Simulation summary

HSE12 run on AlCoRu (space group Cmcm, #63), (001) in-plane biaxial strain of +1.6% finished: density of electronic states g(E) within roughly 0.2 eV on either side of the Fermi level = 0.229 states/eV per atom, spin polarization around the Fermi energy = -1.03 %, maximum spin magnetic moment on a single atom = 2.344 μ_B, strain-induced change in total energy = 7.502 meV/atom, average in-plane stress (σ_xx + σ_yy)/2 (tensile > 0) = 5.631 GPa
SCAN run on CoFeNi2 (space group P4/mmm, #123), (001) in-plane biaxial strain of +2% finished: density of electronic states g(E) within roughly 0.2 eV on either side of the Fermi level = 0.560 states/eV per atom, average Fermi velocity = 4.246 10⁵ m/s, spin polarization around the Fermi energy = -49.93 %, maximum spin magnetic moment on a single atom = 3.029 μ_B
HSE run on RuCo2Ga (space group Fm-3m), on the lattice of FeCo2Ga finished: density of electronic states g(E) within roughly 0.2 eV on either side of the Fermi level = 0.233 states/eV per atom, spin polarization around the Fermi energy = 15.60 %, maximum spin magnetic moment on a single atom = 1.809 μ_B
LDA run on Pd4Ni (space group I4/mmm), +1% uniaxial strain along [110] finished: density of electronic states g(E) within roughly 0.2 eV on either side of the Fermi level = 1.817 states/eV per atom, spin polarization around the Fermi energy = -32.97 %, maximum spin magnetic moment on a single atom = 0.806 μ_B
LDA run on RhV (space group Cmmm, #65) finished: density of electronic states g(E) within roughly 0.2 eV on either side of the Fermi level = 0.810 states/eV per atom, average Fermi velocity = 2.811 10⁵ m/s
rVV10 run on MoS4Ti (space group R3m, #160), -2.4% [1-100] uniaxial strain finished: density of electronic states g(E) within roughly 0.2 eV on either side of the Fermi level = 0.288 states/eV per atom, strain-induced change in total energy = 5.207 meV/atom, uniaxial stress (tension positive) = -3.755 GPa
HSE run on PS2Sc (space group C2/c, #15) finished: density of electronic states g(E) within roughly 0.2 eV on either side of the Fermi level = 0.337 states/eV per atom
MS2 run on Al2PdZr (space group Cmcm, #63) finished: density of electronic states g(E) within roughly 0.2 eV on either side of the Fermi level = 0.408 states/eV per atom
r²SCAN+rVV10 run on Au2PdSn4 (space group R-3m, #166) finished: density of electronic states g(E) within roughly 0.2 eV on either side of the Fermi level = 0.395 states/eV per atom
BEEF-vdW run on LaCo2Si2 (space group I4/mmm), on the lattice of LaOs2Si2 finished: density of electronic states g(E) within roughly 0.2 eV on either side of the Fermi level = 0.751 states/eV per atom, spin polarization around the Fermi energy = 22.96 %, maximum spin magnetic moment on a single atom = 0.668 μ_B
HSE run on AgCoSn4 (space group P4/mmm, #123), lattice fixed to that of CoCuSn4 finished: density of electronic states g(E) within roughly 0.2 eV on either side of the Fermi level = 0.320 states/eV per atom
AM05 run on C15 NbCr2 (space group Fd-3m), +1.5% biaxial strain in the (001) plane finished: density of electronic states g(E) within roughly 0.2 eV on either side of the Fermi level = 1.151 states/eV per atom, strain-induced change in total energy = 4.529 meV/atom, average in-plane stress (σ_xx + σ_yy)/2 (tensile > 0) = 3.462 GPa